| crystal | space group | case | theory | remark | formation enthalpy [eV per atom] | experimental value |
|---|---|---|---|---|---|---|
| GdTi$_{x}$Sc$_{1-x}$O$_{3}$ (x = 0.375) | No. 62 | randomly mixed alloy | r2SCAN+U | - | -3.76 | - |
| majindeite (Mg$_{2}$Mo$_{3}$O$_{8}$) | - | - | r2SCAN meta-GGA | - | -2.37 | - |
| ZrNb$_{2}$C$_{3}$ | No. 71 | - | r2SCAN meta-GGA | - | -0.77 | - |
| ZnFe$_{2}$(SeO$_{3}$)$_{4}$ | No. 7 | - | r2SCAN+U | - | -1.21 | - |
| La$_{x}$Ca$_{1-x}$Mg$_{2}$Ni$_{9}$ (x = 0.7) | No. 166 | randomly mixed alloy | r2SCAN meta-GGA | - | -0.17 | - |
| Ta$_{x}$Hf$_{1-x}$Al$_{3}$ (x = 0.75) | No. 139 | randomly mixed alloy | r2SCAN meta-GGA | - | -0.38 | - |
| BaMnFeF$_{7}$ | No. 14 | - | r2SCAN+U | - | -3.25 | - |
| Ba$_{5}$Hf$_{4}$S$_{13}$ | No. 139 | - | r2SCAN+rVV10 | - | -2.18 | - |
| MgZrN$_{2}$ | No. 141 | - | r2SCAN meta-GGA | - | -1.61 | - |
| ErAgSe$_{2}$ | No. 19 | - | r2SCAN meta-GGA | - | -1.42 | - |
| Cu$_{2}$CdSiSe$_{2.5}$S$_{1.5}$ | No. 31 | randomly mixed alloy | r2SCAN meta-GGA | - | -0.53 | - |
| Ni0.375Zn0.625TiO3 | R-3 | random alloy | r2SCAN+U | - | -2.60 | - |
| SiSeS | No. 12 | - | r2SCAN+rVV10 | - | -0.61 | - |
| InTe | Fm-3m | - | r2SCAN+rVV10 | - | -0.39 | InTe (I4/mcm): formation enthalpy = -17.2 kcal/mol (298 K) |
| FePtTe4 | P2/m | - | r2SCAN+rVV10 | - | -0.22 | - |
| CaV$_{4}$O$_{10}$ | No. 39 | - | r2SCAN meta-GGA | - | -2.70 | - |
| BaV$_{4}$O$_{9}$ | No. 13 | - | r2SCAN+U | - | -2.67 | - |
| Cs2NaAlP2 | Ibam | - | r2SCAN+rVV10 | - | -0.72 | - |
| Ni$_{3}$Ge$_{0.5}$Ga$_{0.5}$ | No. 221 | randomly mixed alloy | r2SCAN meta-GGA | - | -0.26 | - |
| CuAl$_{x}$Rh$_{1-x}$O$_{2}$ (x = 0.233) | No. 166 | randomly mixed alloy | r2SCAN meta-GGA | - | -1.15 | - |
| Ba3Mn2WO9 | P-3m1 | - | r2SCAN meta-GGA | - | -2.73 | - |
| Hf0.629Zr0.371S2 | P-3m1 | random alloy | r2SCAN+rVV10 | - | -1.80 | - |
| Ti$_{3}$NbO$_{8}$ | No. 10 | - | r2SCAN+U | - | -3.19 | - |
| CuAl$_{x}$In$_{1-x}$S$_{2}$ (x = 0.875) | No. 122 | randomly mixed alloy | r2SCAN meta-GGA | - | -0.93 | - |
| Ba1.25Sr0.75SiO4 | Pnma | random alloy | r2SCAN meta-GGA | The cell didn't keep the structure that is given, since the atoms of one kind of site moved 0.26 Å together, so its values are those of a distorted form | -3.26 | - |
| Sr$_{3}$VRuO$_{7}$ | No. 139 | randomly mixed alloy | r2SCAN+U | - | -2.65 | - |
| Ca$_{2}$Ge$_{0.125}$Si$_{0.875}$O$_{4}$ | No. 62 | randomly mixed alloy | r2SCAN meta-GGA | - | -3.26 | - |
| BiSbAs$_{2}$ | No. 160 | - | r2SCAN+rVV10 | - | 0.01 | - |
| Zn$_{x}$Cr$_{1-x}$Te (x = 0.933) | No. 216 | randomly mixed alloy | r2SCAN+rVV10 | - | -0.50 | - |
| Sr4Cr3O10 | I4/mmm | - | r2SCAN+U | - | -2.70 | - |
| ScCrC2 | P63/mmc | - | r2SCAN meta-GGA | - | -0.39 | - |
| (Al$_{x}$As$_{1-x}$)$_{2}$O$_{3}$ (x = 0.875) | No. 167 | randomly mixed alloy | r2SCAN meta-GGA | - | -2.92 | - |